VRhO3 (#167), random alloy; r²SCAN+U; formation energy from the elements: -1.74 eV per atom
Ba0.75Ca0.25WO4 (I41/a), random alloy; r²SCAN; formation energy from the elements: -2.86 eV per atom
Ti3.667V1.333Te4 (#87), random alloy; r²SCAN; formation energy from the elements: -0.72 eV per atom
tetragonal SrAg2GeSi (#107); r²SCAN; formation energy from the elements: -0.34 eV per atom
MgTe0.756Se0.244 (F-43m), random alloy; r²SCAN+rVV10; formation energy from the elements: -1.12 eV per atom
Gd0.875Sc0.125AlO3 (#62), random alloy; r²SCAN; formation energy from the elements: -3.56 eV per atom
V0.75Al0.25B2 (#191), random alloy; r²SCAN; formation energy from the elements: -0.57 eV per atom
Sc2GeS (R-3m); r²SCAN; formation energy from the elements: -1.52 eV per atom
monoclinic Cu2NiSiO5 (#12); r²SCAN+U; formation energy from the elements: -1.65 eV per atom
LuV0.5Fe0.5O3 (#62), random alloy; r²SCAN+U; formation energy from the elements: -3.04 eV per atom
monoclinic Mg2Te3O8 (#15); r²SCAN; formation energy from the elements: -1.74 eV per atom
monoclinic Yb2Cr2C3 (#12); r²SCAN; formation energy from the elements: -0.25 eV per atom
alpha-tin selenide; r²SCAN+rVV10; formation energy from the elements: -0.48 eV per atom [experimental value: formation enthalpy -88.6 kJ/mol]
monoclinic Pb2MgI6 (#12); r²SCAN+rVV10; formation energy from the elements: -0.88 eV per atom
Cu2CdSn0.083Ge0.917Se4 (#121), random alloy; r²SCAN; formation energy from the elements: -0.42 eV per atom
Mg0.75Zn0.25WO4 (#13), random alloy; r²SCAN; formation energy from the elements: -2.53 eV per atom
tetragonal Ca2As (#139); r²SCAN+rVV10; formation energy from the elements: -1.13 eV per atom
zinc-blende BP (F-43m); r²SCAN; formation energy from the elements: -0.48 eV per atom [experimental value: formation enthalpy -29 kcal/mol (cubic, 295 K, from violet phosphorus)]
Ta0.5W0.5Se2 (#194), random alloy; r²SCAN+rVV10; formation energy from the elements: -0.77 eV per atom
tetragonal Cs10PdP4S16 (#131); r²SCAN+rVV10; formation energy from the elements: -1.15 eV per atom
NiAl3 (Pnma); r²SCAN; formation energy from the elements: -0.41 eV per atom [experimental value: formation enthalpy -150.6 kJ/mol (orthorhombic, 298 K)]
TiS1.486Se0.514 (#164), random alloy; r²SCAN+rVV10; formation energy from the elements: -1.46 eV per atom
monoclinic Ti2FeSi2 (#12); r²SCAN; formation energy from the elements: -0.65 eV per atom
ZnO0.938Te0.062 (#186), random alloy; r²SCAN; formation energy from the elements: -1.50 eV per atom